Simulation summary

Ba6PtAs2 (C2/m) by PET-MAD-S 1.6 (machine-learned potential) (remark: without LO-TO splitting) → top optical phonon 156 cm-1